Calculated properties

| formula | case | method | remark | result |
|---|---|---|---|---|
| Hf(OH)$_{3}$-NHHf(OH)$_{3}$ + H$_{3}$PO$_{4}$ reaction in water (Hf–N cleavage, cluster model of an oxidized Hf nitride surface) | 3 further explicit waters, etchant at 1 mol/L, a path on which the metal first binds the new group | ωB97M-V/C-PCM//B3LYP-D4 | this method missed its lab check; the change with temperature is unreliable; rough, as its top isn't a saddle; the metal has fewer neighbors than in many solids, so may react far more easily than its film; the metal may hold too few waters; ωB97M-V's barriers on metals are below measured ones; forms with a further bridge, which can be much lower, were left out | log10 k (Eyring, per bond, k in s⁻¹, 80 °C, 1 M etchant) 2.2; log10 k (Eyring, per bond, k in s⁻¹, 160 °C, 1 M etchant) 4.2 |
| the aqueous oxidation of the Ge-H bond of GeH3-H by H2O2 | 3 further explicit waters, etchant at 1 mol/L, one-step oxidation | PBE0-D3(BJ)/SMD//B3LYP-D4 | this method missed its lab check; the change with temperature is unreliable; B3LYP-D4 and ωB97M-V disagree, so the saddle may be misplaced; ωB97M-V's barriers for Ge and SiGe are far above those from measured etch rates | log10 k (Eyring, per bond, k in s⁻¹, 80 °C, 1 M etchant) -7.7 |
| aqueous oxidation of the Ge-Ge bond of GeH2(GeH3)-GeH3 (a cluster model of germanium) by H2O2 with F⁻ | 3 further explicit waters, etchant at 1 mol/L, its parts already together, one-step oxidation | PBE0-D3(BJ)/SMD//B3LYP-D4 | this method missed its lab check; the change with temperature is unreliable; ωB97M-V's barriers for Ge and SiGe are far above those from measured etch rates | log10 k (Eyring, per bond, k in s⁻¹, 80 °C, 1 M preassociated etchant) -10.5 |
| Ge–O bond cleavage in Ge(OH)F$_{2}$-OGe(OH)$_{3}$ (a cluster model of GeO$_{2}$) by HCl in aqueous solution | 3 further explicit waters, etchant at 1 mol/L, its parts already together, associative path | ωB97M-V/C-PCM//B3LYP-D4 | this method missed its lab check; the change with temperature is unreliable | log10 k (Eyring, per bond, k in s⁻¹, 80 °C, 1 M preassociated etchant) 8.0 |
| hydrolytic cleavage of the gallium–phosphorus bond of the GaP model compound Ga(OH)$_{2}$(H$_{2}$O)-PH$_{2}$ by H$_{3}$O⁺ in aqueous acid | 6 further explicit waters, etchant at 1 mol/L, hydrolysis | LC-ωPBE-D3(BJ)/SMD//B3LYP-D4 | this method missed its lab check; the change with temperature is unreliable; the metal has fewer neighbors than in many solids, so may react far more easily than its film; the metal may hold too few waters; ωB97M-V's barriers on metals are below measured ones | log10 k (Eyring, per bond, k in s⁻¹, 80 °C, 1 M etchant) 4.2; log10 k (Eyring, per bond, k in s⁻¹, 160 °C, 1 M etchant) 5.8 |
| cleavage of the Si–O bond by aqueous H$_{2}$F$_{3}$⁻ in the Si(OSiH$_{3}$)F$_{2}$-OSiH$_{3}$ cluster model of SiO$_{2}$ | 3 further explicit waters, etchant at 1 mol/L, associative path | r2SCAN-D4/SMD//B3LYP-D4 | this method missed its lab check; the change with temperature is unreliable | log10 k (Eyring, per bond, k in s⁻¹, 80 °C, 1 M etchant) 7.4 |
| the aqueous cleavage of the B-O bond of [B(OH)3-OH]⁻ by H2O2 (keeping its O-O bond) | 3 further explicit waters, etchant at 1 mol/L, dissociative path | DLPNO-CCSD(T)/CBS//B3LYP-D4 plus ωB97M-V/SMD solvation | this method missed its lab check; the change with temperature is unreliable | log10 k (Eyring, per bond, k in s⁻¹, 80 °C, 1 M etchant) 3.2 |
| the aqueous cleavage of the Si-N bond of Si(NHSiH3)2(NH2)-NHSiH3 (a cluster model of silicon nitride) by F⁻ | 3 further explicit waters, etchant at 1 mol/L, associative path | PBE0-D3(BJ)/SMD//B3LYP-D4 | this method missed its lab check; the change with temperature is unreliable; ωB97M-V's Si-N barriers are far below those from measured etch rates | log10 k (Eyring, per bond, k in s⁻¹, 80 °C, 1 M etchant) -1.2 |
| the aqueous cleavage of the Si-Sn bond of SiH3-SnH3 (a cluster model of SiGeSn) by water | 3 further explicit waters, in pure water, direct path with no adduct | ωB97M-V/C-PCM//B3LYP-D4 | this method missed its lab check; the change with temperature is unreliable | log10 of the Eyring rate constant per bond (s⁻¹) in pure water at 80 °C 0.3; log10 of the Eyring rate constant per bond (s⁻¹) in pure water at 160 °C 1.5 |
| aqueous cleavage of the In-O bond of In(OH)2(H2O)-OSn(OH)3 (a cluster model of an oxide of In, Ga, Zn or Sn, such as IGZO or ITO) by F⁻ | 3 further explicit waters, etchant at 1 mol/L, a path on which the metal first binds the new group | ωB97M-V/C-PCM//B3LYP-D4 | this method missed its lab check; the change with temperature is unreliable; the metal has fewer neighbors than in many solids, so may react far more easily than its film; the metal may hold too few waters; ωB97M-V's barriers on metals are below measured ones; forms with a further bridge, which can be much lower, were left out | log10 k (Eyring, per bond, k in s⁻¹, 80 °C, 1 M etchant) 7.7 |
| the aqueous cleavage of the Si-F bond of Si(SiH3)3-F (a cluster model of silicon after a halogen's etch) by OH⁻ | 6 further explicit waters, etchant at 1 mol/L, associative path | ωB97M-V/C-PCM//B3LYP-D4 | this method missed its lab check; the change with temperature is unreliable; rough, as its top isn't a saddle | log10 k (Eyring, per bond, k in s⁻¹, 80 °C, 1 M etchant) 8.3 |
| two-HF pathway for Si–N cleavage of the silicon nitride model cluster SiF$_{3}$-N(SiH$_{3}$)$_{2}$ in water | 3 further explicit waters, etchant at 1 mol/L, its parts already together, associative path | LC-ωPBE-D3(BJ)/SMD//B3LYP-D4 | this method missed its lab check; the change with temperature is unreliable; ωB97M-V's Si-N barriers are far below those from measured etch rates | log10 k (Eyring, per bond, k in s⁻¹, 80 °C, 1 M preassociated etchant) 4.9 |